[DFT-HSE06] Al₃Zn₄(0001) surface in P6₃/m, slab thickness = 9.2 Å: density of states within about 0.2 eV of the Fermi energy = 0.299 states/eV per atom